compound & space group & case & functional & remark & result \\
\hline
α-zinc metaphosphate & - & In substitutional on Zn & r2SCAN with HSE06 band edges & further charges may be stable & E(+1/-1) - E$_{VBM}$ 5.79 eV; E$_{CBM}$ - E(+1/-1) 1.29 eV \\
Hf$_4$CN$_3$ & Pm-3m, #221 & - & DFT (r2SCAN) & - & volume 11.8 Å³ per atom \\
cotunnite-type calcium fluoride & - & S substitutional on F, 4c site (0.48, 0.25, 0.84) & hybrid DFT (HSE06) & further charges may be stable & E(+3/+2) - E$_{VBM}$ 2.58 eV; E$_{CBM}$ - E(+3/+2) 7.44 eV; E(+2/+1) - E$_{VBM}$ 2.58 eV; E$_{CBM}$ - E(+2/+1) 7.44 eV; E(+1/0) - E$_{VBM}$ 3.61 eV; E$_{CBM}$ - E(+1/0) 6.41 eV \\
Sr2ZnN2 & I4/mmm & (001) surface, ending in Sr over N & DFT (r2SCAN) & The ionisation energy lies outside the usual range, so it may be wrong & depth of empty surface states below the conduction band minimum 0.70 eV; directionally averaged tensile surface stress 2.6 N/m \\